Calculated properties

## Li2AuPO4 [Pmn21, #31]
HSE results
volume: 12.0 Å³/atom

## CsNa3Ga4Sb16 [Pm, #6]
r2SCAN+rVV10 results
volume: 31.6 Å³/atom

## BeSiO3 [Cc], temperature: 300
r²SCAN results
lattice thermal conductivity in its best direction at 300 K by the Boltzmann equation in r2SCAN: 33.89 W/(m K)
mean lattice thermal conductivity with one isotope of each element at 300 K by the Boltzmann equation in r2SCAN: 27.91 W/(m K)
share of the heat-carrying phonons' scattering that is by four-phonon collisions at 300 K by the Boltzmann equation in r2SCAN: 7.5 %
free path beyond which half of the heat is carried at 300 K by the Boltzmann equation in r2SCAN: 73.9 nm
lattice thermal conductivity along a at 300 K by the Boltzmann equation in r2SCAN: 28.56 W/(m K)
lattice thermal conductivity along b at 300 K by the Boltzmann equation in r2SCAN: 24.07 W/(m K)

## Li6Cd5SnSb4 [I-4, #82]
r²SCAN results
bulk modulus: 41 GPa

## (111)-oriented Ac2MgIn surface [Fm-3m, #225]
GGA-PBEsol results
surface energy: 0.85 J/m2

## Cs4Re2O9 [P21, #4]
r²SCAN results
volume: 22.5 Å³/atom

## (10-17)-oriented Te4I surface [R-3m, #166]
r2SCAN+rVV10 results
remark: perhaps lowered by a distortion
surface energy: 0.19 J/m2

## Li4La3Pt4 [Immm]
r²SCAN results
mean ε2 of the transitions between bands from 800 to 2500 nm: 34.8
mean absorption of a small sphere in water from 700 to 1350 nm: 7.0 μm² per μm³
mean absorption of a small sphere in water from 400 to 700 nm: 18.8 μm² per μm³